PET-OMat-S (machine-learned potential) predicts that InAl2P2As (I-4m2) has an atomic volume of 23.5 A^3/atom.
PET-OMAD-S+D3(BJ) (machine-learned potential) predicts that ordered Cd₀.₅Zn₀.₅S (P4̄m2, No. 115) (+2.4% (001) biaxial strain) has an atomic volume of 21.5 A^3/atom.